Compound; Symmetry; Case; Method; Remark; Result; experimental value
Al3PAs2; P3m1; (11-20) surface, 9.9 Å film; DFT-PBE; -; ionization potential 5.5 eV; -
Si6C5Sn; No. 25; -; DFT-r2SCAN; -; V/N 12 Å³/atom; -
Zr2Al; I4/mcm; (101) surface, 8.5 Å film; PET-MAD-S 1.6 (machine-learned potential); -; γ_surf 1.8 J/m²; -
alpha-Si3N4; -; O_{N} (site 4 of 4), 1 out of 16; DFT-PBE; doubtful: it includes the strain energy of another functional's geometry; substitutional energy 1.3 eV; -
Mn-Co-Pd-Ni compound MnCoPdNi; No. 25; (110) surface plane, film thickness 6.5 Å; DFT-PBE; -; electron work function 4.7 eV; -
monoclinic ZrO2 (010); No. 14; film thickness 10.5 Å; SevenNet-l3i5 (machine-learned potential); -; γ_surf 2.0 J/m²; ZrO2 (monoclinic, P21/c): mean surface energy = 3.4 J/m² (surface enthalpy, anhydrous surface, averaged over facets, calorimetry on nanoparticles)
indium arsenide InAs; -; (110)-oriented film, ~13 Å thick, outermost As replaced by P; DFT (LDA); -; ionization potential 5.1 eV; -
niobium carbide NbC; No. 216; (110) surface plane, film thickness 8.5 Å; DFT-PBEsol; -; "⟨d_NN⟩ 2.031 Å; film thickness measured between the outermost atomic centers 6.833 Å; shortest interatomic contact 2.007 Å"; -
ordered In0.5GaAl0.5O3; No. 146; H_{i}^{×}, 40-atom cell, μ_i = μ_i(pure element); PET-OMat-S+D3(BJ) (machine-learned potential); -; energy of formation 1.0 eV; -
Cd5MgS2Se4; P3m1; Ga substituting for Cd (site 1 of 5), 20% Ga; DFT-PBEsol; -; "unit cell dimension a 4.264 Å; unit-cell edge length c 20.13 Å; avg. dopant–NN distance (4 neighbors) 2.531 Å; atomic volume change ΔΩ/Ω_0 -1.155 %"; -
ordered Ge0.1Si0.9; No. 82; Bi_{Ge}, 1 out of 4; DFT-PBE; -; substitutional energy 1.5 eV; -
ordered In0.5Ga0.5N; No. 156; Ga_{In}^{×}, 36-site supercell; DFT-PBEsol; -; "average nearest-neighbor outward relaxation at the defect site -0.155 Å; largest host-atom relaxation distance 0.165 Å"; -